DFT results

tetragonal Br2GeIRb (space group P4/mmm)
functional: PBE+SOC
volume per atom: 37.1 Å3/atom